DFT results

wurtzite GaN, nitrogen-on-gallium antisite defect (N_Ga), charge -2, spin 1, about C1 symmetry, nucleus: Ga with 4 N at 1.91 to 1.93 Å, 1.91 Å from the atom with the most spin by r²SCAN on HSE06 geometries (remark: the state is in doubt; the ground state is unsure) → e²qQ/h for ⁶⁹Ga 25.7 MHz, net spin within the atom's Voronoi cell 0.054 electrons
β-Ga2O3 (space group C2/m), Al on Ga's site next to Mg on Ga's site, charge +1, spin 1, on the Ga site with 6 O at a mean 2.00 Å and the Ga site with 6 O at a mean 2.00 Å, about C1 symmetry, nucleus: Ga with 4 O at 1.81 to 1.92 Å, 1.92 Å from the atom with the most spin by HSE06 → e²qQ/h for ⁶⁹Ga 33.7 MHz, asymmetry of the EFG tensor 0.24, net spin within the atom's Voronoi cell -0.005 electrons, s contribution to the site's PAW-sphere spin magnetisation -0.005 electrons, l = 1 component of the spin population in the atom's PAW sphere -0.010 electrons, atomic d spin population ρd (PAW sphere) 0.006 electrons